At the transition-state theory on PBEsol with r2SCAN+rVV10's prefactor level, an isolated Ru atom adsorbed at the B-type ledge of Au(111) (triangular microfacet geometry) (remark: the same calculation in r2SCAN+rVV10 missed its lab check on barriers; the adatom is metastable, as it's lower once it enters or rearranges the surface; only a scale, as the barrier is under 3 kT) shows a rate constant k(250 °C) per path for terrace hops of 1.8e+11 s⁻¹ and a rate constant k(400 °C) per path for terrace hops of 3.1e+11 s⁻¹. At the transition-state theory on r2SCAN+rVV10 with PBEsol's prefactor level, a single In adatom at a B step (with a triangular microfacet) of Pd(111) (remark: this method missed its lab check on barriers; the slab's magnetism may be an artefact; only a scale, as the barrier is under 3 kT) shows a rate constant k(250 °C) per path for terrace hops of 1.4e+11 s⁻¹ and a rate constant k(400 °C) per path for terrace hops of 2.3e+11 s⁻¹. According to transition-state theory on PBEsol with r2SCAN+rVV10's prefactor, a single Mn adatom at an A step (with a square microfacet) of Ag(111) (remark: the same calculation in r2SCAN+rVV10 missed its lab check on barriers; the adatom is metastable, as it's lower once it enters or rearranges the surface; only a scale, as the barrier is under 3 kT) has a rate constant k(25 °C) per path for terrace hops of 1.8e+11 s⁻¹, a rate constant k(100 °C) per path for terrace hops of 2.9e+11 s⁻¹, a rate constant k(250 °C) per path for terrace hops of 4.7e+11 s⁻¹ and a rate constant k(400 °C) per path for terrace hops of 6.2e+11 s⁻¹.